Compound; Space group; System; Theory; Result; expt.
InNaO; P4/mmm; -; PBE; "density of states N(E) averaged over approximately E_F ± 0.2 eV 0.208 states/eV per atom; mean carrier speed at the Fermi energy 6.305 10⁵ m/s"; -
CdZnS2; P3m1; -3% biaxial strain in the (0001) plane; Stillinger-Weber (force field); atomic volume 21.3 Å³/atom; -
1T-HfSe2; P-3m1; -; PBE+D3(BJ); "crystal density 7.692 g/cm3; nearest-neighbor distance averaged over all atoms 2.666 angstrom; a-axis length 3.713 angstrom; c-axis lattice parameter 6.082 angstrom; average Hf-site bond length (6 nearest neighbors) 2.666 angstrom"; density 7.46 g/cm³, a = 3.748, c = 6.159 Å (octahedral coordination)
Ba2TiTaO6; P4/mmm; -; LDA; net magnetic moment μ 0.00 Bohr magnetons per atom; -